With HSE06 hybrid DFT, we obtain for a neutral O vacancy (next to 6 Sc) in Sc3ZrO (Cm) (30-atom cell, from the pure elements) (remark: doubtful: it includes the strain energy of another functional's geometry) an energy of formation of 5.9 eV.
With HSE06 hybrid DFT, we obtain for ZnAg₂SiS₂Se₂ (P1, #1) a me* of 0.19 m_e.
Calculations on the (001) surface of CaLaAgSe3 (P21/m) (17.9 Å film) with DFT-LDA yield an ionization energy of 5.2 eV.
Calculations on PdSrSb (P6₃/mmc, #194) with TM yield a density of electronic states g(E) within roughly 0.4 eV on either side of the Fermi level of 0.600 states/eV per atom.
Calculations on CuBaK₂N₆O₁₂ (Fmmm, #69) with PBEsol+DMFT yield a largest long-lived d-shell local moment in the paramagnetic state of 0.344 Bohr magnetons and a largest instantaneous d-shell magnetic moment of 0.635 Bohr magnetons.
Calculations on the point defect Te_Bi (site 2 of 2) in Bi₂PdSrO₆ (R3, #146) (sublattice concentration 1/8) with DSH (remark: doubtful: the run may have ended in a false, metastable or unconverged electronic or spin state) yield a largest on-site spin moment of 0.982 Bohr magnetons.
With WC, we obtain for SnAgSc (112̄0) (P6̄m2, #187) (4.7 Å thick layer) a density of electronic states g(E) within roughly 0.2 eV on either side of the Fermi level of 1.088 states/eV per atom.
Calculations on Ga₃IrCa (100) (I4mm, #107) (4.2 Å thick layer) with r2SCAN meta-GGA yield a mean NN distance of 2.519 Å, a z_max − z_min of the slab's atomic positions of 2.970 Å and a smallest interatomic separation of 2.387 Å.
With HISS, we obtain for Cu₃Ag₄ (I4mm, #107) a theoretical band gap of 0.0 eV.
Calculations on a neutral Pd vacancy (13-fold site) in Pd4GaAl3 (R3) (32-atom cell, from the pure elements) with r2SCAN-L (remark: doubtful: it includes the strain energy of another functional's geometry) yield an energy of formation of 1.9 eV.
With DFT (PBEsol), we obtain for RuW₂Se₄ (P1̄, #2) a formation energy of -0.5 eV per atom.
With MACE-MPA-0 (machine-learned potential), we obtain for the point defect Y_Ba (9-fold site) in Hf₂Ba₃O₇ (I4/mmm, #139) (sublattice concentration 1/6) a substitutional energy of -0.2 eV.
Calculations on PtCs₄O₄ (010) (C2/m, #12) (13.2 Å thick layer) with MACE-MPA-0 (machine-learned potential) yield a surface formation energy of 0.4 J/m2.
With HSE06 hybrid DFT, we obtain for the neutral point defect Vac_Ba in V₂TiBaO₈ (C2/m, #12) (48-atom host supercell, chemical potentials taken from the elemental phases) (remark: doubtful: it includes the strain energy of another functional's geometry) an energy of formation of 12.4 eV.
With optPBE-vdW, we obtain for HfMnAs₂ (P3̄m1, #164) a density of electronic states g(E) within roughly 0.4 eV on either side of the Fermi level of 0.446 states/eV per atom, a spin polarization ratio near the Fermi energy of -15.88 % and a largest on-site spin moment of 3.600 Bohr magnetons.
Experimentally, undoped ZnO (wurtzite, P63mc) has a band gap of 3.37 eV. With DFT (PBEsol), we obtain for Se substituting for Zn in wurtzite ZnO (P63mc) (1 in 18) (remark: doubtful) a theoretical largest spacing between adjacent energy levels near the Fermi level of 0.696 eV.
Calculations on SrLi₂Se₂ (112̄0) (P3̄m1, #164) (8.6 Å thick layer) with DFT-LDA yield an ionization energy of 5.0 eV.
With r2SCAN+SOC, we obtain for RuV₈ (I4/mmm, #139) a volume of 13 Å^3/atom.
With DFT-LDA, we obtain for the neutral point defect Mo_Te (site 4 of 4) in Mo₃TiTe₈ (Pmm2, #25) (24-atom host supercell, chemical potentials taken from the elemental phases) (remark: doubtful: it includes the strain energy of another functional's geometry) an energy of formation of 4.2 eV.
Calculations on Ni₈Nb (I4/mmm, #139) with PBEsol+DMFT yield a largest long-lived d-shell local moment in the paramagnetic state of 0.169 Bohr magnetons, a largest instantaneous d-shell magnetic moment of 1.734 Bohr magnetons and a ratio of the quasiparticle effective mass to the band mass of 1.742.
Calculations on ZnPbSe₂ (P6₃mc, #186) with r2SCAN-L yield a direction-averaged hole mass mh (harmonic mean) of 0.792 m_e.
Calculations on the neutral point defect V_Na (site 2 of 2) in BiNa₂KBr₆ (R3, #146) (30-atom host supercell, chemical potentials taken from the elemental phases) with DFT-LDA (remark: doubtful: it includes the strain energy of another functional's geometry) yield an energy of formation of 4.2 eV.
Calculations on Zr₂N₂BrI (Pmm2, #25) with HSE06+D3 yield a lattice parameter a of 3.660 Å, a lattice constant b of 4.091 Å, a length of lattice vector c of 9.339 Å, a density ρ of 4.955 g/cm3, a mean NN distance of 2.376 Å and a mean separation ⟨d⟩ between bromine and its 2 closest neighbors of 2.770 Å.
With HSE06 hybrid DFT, we obtain for the (110) surface of W2IrPt (P4/mmm) (7.7 Å film) a work function φ of 4.7 eV.